Mg(0001) [P6<sub>3</sub>/mmc] deposited on Ti<sub>5</sub>Se<sub>4</sub>(100) [I4/m], fit 4 / r2SCAN+rVV10 / W<sub>sep</sub> 0.581 J/m² / shortest interatomic distance across the interface 2.57 angstrom / contact potential difference 0.383 eV
Nb<sub>2</sub>C(100) [Pnma] deposited on Na<sub>3</sub>As(10-10) [P6<sub>3</sub>/mmc] / r2SCAN+rVV10 (remark: this method failed a lab check: work of separation) / W<sub>sep</sub> 1.50 J/m²
Co(10-11) [P6<sub>3</sub>/mmc] deposited on WC(10-11) [P-6m2], fit 4 / r2SCAN+rVV10 / W<sub>sep</sub> 4.69 J/m² / shortest interatomic distance across the interface 2.03 angstrom / contact potential difference 0.615 eV
GeTe(111) [Fm-3m] deposited on Bi<sub>2</sub>Te<sub>3</sub>(0001) [R-3m] / r2SCAN+rVV10 / W<sub>sep</sub> 0.438 J/m² / shortest interatomic distance across the interface 3.11 angstrom / interface dipole (ID) 0.177 eV
P63/mmc MoTe2(0001) on R-3m Ba3Nb2O8(0001) / r2SCAN+rVV10 / W<sub>sep</sub> 0.313 J/m² / shortest interatomic distance across the interface 3.76 angstrom / interface dipole (ID) 0.635 eV
Pm-3m SrTiO3(100) on P63mc PbI2(0001) [4H polytype] / r2SCAN+rVV10 / W<sub>sep</sub> 0.269 J/m² / shortest interatomic distance across the interface 3.48 angstrom / interface dipole (ID) -0.236 eV
ZrRu(100) [Pm-3m] deposited on Au(100) [Fm-3m] / r2SCAN+rVV10 / W<sub>sep</sub> 3.85 J/m² / shortest interatomic distance across the interface 2.76 angstrom / contact potential difference -0.964 eV
I4/mmm WSi2(101) on Pnma LaYO3(001) / r2SCAN+rVV10 (remark: this method failed a lab check: work of separation) / W<sub>sep</sub> 1.71 J/m²
Fd-3m Ti2C(110) on F-43m BN(110) / r2SCAN+rVV10 (remark: this method failed a lab check: work of separation) / W<sub>sep</sub> 2.00 J/m²
Fm-3m ScN(100) on P42/mnm SnO2(100) / r2SCAN+rVV10 / W<sub>sep</sub> 1.55 J/m² / shortest interatomic distance across the interface 2.04 angstrom / interface dipole (ID) -2.48 eV
SnO(001) [P4/nmm] deposited on K<sub>2</sub>O(111) [Fm-3m] / r2SCAN+rVV10 / W<sub>sep</sub> 0.244 J/m² / shortest interatomic distance across the interface 3.81 angstrom / interface dipole (ID) 1.83 eV
F-43m AlP(100) on I-42m Cu2CdSnS4(001) / r2SCAN+rVV10 / W<sub>sep</sub> 1.73 J/m² / shortest interatomic distance across the interface 2.25 angstrom / interface dipole (ID) 1.31 eV